| formula | symmetry | case | theory | remark | result |
|---|---|---|---|---|---|
| V3AsN | Cmcm | phosphorus at the nitrogen position (P(N)), sublattice concentration 1/6 | mBEEF | - | DOS within ~0.4 eV of EF 0.808 states/eV per atom |
| HfZrAg2 | Cmm2 | - | AM05 | - | DOS within ~0.4 eV of EF 0.539 states/eV per atom |
| γ-MoC | P-6m2 | Rh substituting for Mo, 1 in 18 | HSE03 | - | DOS within ~0.4 eV of EF 0.181 states/eV per atom |
| MgCr6P4 | P-6m2 | neutral chromium antisite on the phosphorus site (Cr(P)) (9-fold site), 33-atom cell, μi = μi(pure element) | DFT-LDA | doubtful: it includes the strain energy of another functional's geometry | E_f 3.02 eV |